Simulation summary

crystal  system  functional  remark  result
MeCN adsorbed on α-cristobalite SiO2(101) with 4.9 single silanols per nm²  associative (non-dissociative) adsorption at 0.61 nm⁻²  r2SCAN+rVV10  this method missed its lab check  Ead (negative values indicate attraction to the surface) -0.70 eV
adsorbed N atom on amorphous HfO2 (6.7 OH/nm²)  0.84 adsorbates per nm²  RPBE-D3//r2SCAN+rVV10  not checked against measurements; one small patch, and a learned potential made the glass; a bond of the surface opens  Ead (negative values indicate attraction to the surface) -1.67 eV; adsorption energy with respect to 1/2 N2(g) 3.39 eV
SiH4 adsorbed on H-terminated Si(110), with one H on each top Si atom  associative (non-dissociative) adsorption at 0.80 nm⁻²  RPA@PBEsol//r2SCAN+rVV10  not checked against measurements  Ead (negative values indicate attraction to the surface) -0.11 eV
adsorbed BH2OC(CH3)(CHC(CH3)(O)) on Rh(211)  -  rev-vdW-DF2  this method missed its lab check; some starts fell apart, so it may be short-lived  adsorption energy, with more negative values meaning stronger binding -2.59 eV; formation energy with BH3(g), H2O(g), CH4(g) and H2(g) as reference species 0.97 eV
cyclo-CH(CH2CH3)CH2CH2CH2CH2 adsorbed on the Co/Si-terminated CoSi2(110) surface  -  r2SCAN+rVV10//rev-vdW-DF2  the same calculation in rev-vdW-DF2 missed its lab check  adsorption energy, with more negative values meaning stronger binding -0.78 eV; E_form using CH4 gas and H2 gas as references 4.49 eV
N(CH3)3 adsorbed on the Al/Sc termination of Al3Sc(111)  -  RPBE//rev-vdW-DF2  the same calculation in rev-vdW-DF2 missed its lab check  adsorption energy, with more negative values meaning stronger binding -0.22 eV; E_form (ref. CH4(g), NH3(g), H2(g)) 2.94 eV
Br2 adsorbed on hydroxylated monoclinic ZrO2(-111), with 4.5 bridging OH per nm²  coverage 0.75 per nm², intact  RPBE-D3//r2SCAN+rVV10  not checked against measurements; a bond of the surface opens  Ead (negative values indicate attraction to the surface) -0.75 eV
Mn2(CO)10 on the hydroxylated (0001) face of alpha-phase Al2O3 bearing 15.3 bridging OH nm⁻²  associative (non-dissociative) adsorption at 0.73 nm⁻²  HSE06-D3//r2SCAN+rVV10  not checked against measurements  Ead (negative values indicate attraction to the surface) -0.76 eV
Zn(C2H5)(dmap) adsorbed on Ni(111)  dmap: 1-dimethylamino-2-propoxide  RPBE//rev-vdW-DF2  the same calculation in rev-vdW-DF2 missed its lab check  adsorption energy, with more negative values meaning stronger binding -0.32 eV; formation energy E_f with respect to solid zinc and gaseous CH4, H2O, NH3 and H2 7.37 eV
EtNH2 adsorbed on bare anatase TiO2(101)  associative (non-dissociative) adsorption at 0.86 nm⁻²  HSE06-D3//r2SCAN+rVV10  -  Ead (negative values indicate attraction to the surface) -1.54 eV
Al(NMe2)3 adsorbed on bare Ru(0001)  associative (non-dissociative) adsorption at 0.99 nm⁻²  r2SCAN+rVV10  this method missed its lab check; counts from the monomer, though the vapour can be largely dimers  Ead (negative values indicate attraction to the surface) -3.80 eV
CH3-precovered Mo(110) (3.6 CH3 per nm²) with adsorbed Al(CH3)3  slab area 1.12 × 10⁻¹⁴ cm² per cell  optB88-vdW//rev-vdW-DF2  the same calculation in rev-vdW-DF2 missed its lab check on clean surfaces  adsorption energy, with more negative values meaning stronger binding -1.44 eV
CH3 adsorbed on the Cp-precovered, Al/Ni-terminated NiAl(110) surface (2.4 Cp/nm²)  slab area 1.64 × 10⁻¹⁴ cm² per cell  optB88-vdW//rev-vdW-DF2  the same calculation in rev-vdW-DF2 missed its lab check on clean surfaces; the search may have missed a lower arrangement of the layer  adsorption energy, with more negative values meaning stronger binding -1.54 eV
tricarbonyl(1,3-cyclohexadiene)ruthenium adsorbed on amorphous Si3N4 with 4.3 NH2 and 4.3 NH per nm²  associative (non-dissociative) adsorption at 0.86 nm⁻²  rev-vdW-DF2//r2SCAN+rVV10  not checked against measurements; one small patch, and a learned potential made the glass; the surface is metastable, as it has a lower form  Ead (negative values indicate attraction to the surface) -0.69 eV
MoF4 on Si-terminated Mo3Si(110)  -  RPBE//rev-vdW-DF2  the same calculation in rev-vdW-DF2 missed its lab check; a bond is so stretched that an adsorbate may be little more than its pieces  adsorption energy, with more negative values meaning stronger binding -2.08 eV; ΔEf (vs. Mo(s), HF(g), H2(g)) -2.11 eV
AsH3 adsorbed on TiN(111), with a full layer of O in the places of the next N, and H on one O in three  coverage 1.08 per nm², intact  r2SCAN+rVV10  not checked against measurements; an idealized termination  Ead (negative values indicate attraction to the surface) -0.34 eV
Co2(CO)8 on clean Cu(111)  associative (non-dissociative) adsorption at 1.14 nm⁻²  rev-vdW-DF2  the same calculation in r2SCAN+rVV10 missed its lab check; at best metastable, as a reacted form is lower in r2SCAN+rVV10  Ead (negative values indicate attraction to the surface) -1.00 eV
CF2 adsorbed on bare InP(110)  coverage 0.68 per nm², intact  HSE06-D3//r2SCAN+rVV10  the same calculation in r2SCAN+rVV10 missed its lab check; a bond of the surface opens  Ead (negative values indicate attraction to the surface) -1.20 eV